[PBEsol] monoclinic ScC2 (space group No. 15): mean distance from the Sc site to its 10 nearest neighbours = 2.457 Å